| crystal | symmetry | case | method | result |
|---|---|---|---|---|
| Fe3Co3Si2 | R3m | - | r²SCAN | average volume per atom 11 A^3/atom |
| HgGa2Se2 | R-3m | - | r2SCAN+D4 | average volume per atom 27 A^3/atom |
| MnVS₃ | No. 148 | - | r²SCAN | maximum magnetic moment on an individual atom 3.87 Bohr magnetons; magnetisation μ0M 0.79 T; abs((N_↑ − N_↓)/(N_↑ + N_↓)) at EF 100 %; energy gain of the FM state over the most stable alternative spin configuration 34 meV per magnetic atom |
| TlCl₂ | No. 88 | (101)-oriented surface | r²SCAN | surface energy σ 0.1 J/m2 |
| wurtzite-stannite Cu2CdGeS4 | Pmn21 | - | AMSET without the carriers' screening of phonons (r2SCAN's bands fitted to HSE06's, with spin-orbit coupling) | polar optical phonon (POP) fraction of intrinsic hole scattering at 600 K 95 %; best-to-worst-axis S²σ ratio at 600 K from AMSET, at the hole concentration that maximises the best-axis S²σ 1.8; (S²σ)_max for hole doping along the highest-PF axis (AMSET, T = 600 K) 17.8 μW/(cm K²); electrical conductivity σ computed with AMSET for 10¹⁹ cm⁻³ hole doping at 600 K 15 S/cm; μh (p = 10¹⁹ cm⁻³, 600 K, AMSET) 9 cm2/V·s |
| anti-ThCr2Si2-type Gd₂BiO₂ | - | (001)-oriented surface | r²SCAN | surface energy σ 1.0 J/m2 |
| Ca2HoMoO6 | P21/c | - | r²SCAN | mass density 5.66 g/cm3; decomposition energy ΔEd (compound minus competing phases) 44 meV per atom |
| Zn2GeO4 | R-3 | - | r2SCAN+rVV10 | shear modulus μ 28 GPa; Young's modulus of elasticity 78 GPa |